Cu6 La4 Mn1 S10 in No. 2, neutral Cu-site vacancy (VCu), Cu-rich chemical potentials, position 2i, (x, y, z) = (0.28, 0.7, 0.15) by r2SCAN meta-GGA → unrelaxed E_form 0.57 eV